Simulation summary

* tetragonal ZnRhSr2N [P4/mmm, no. 123]: WC (remark: without LO-TO splitting) highest zone-center phonon 784 cm⁻¹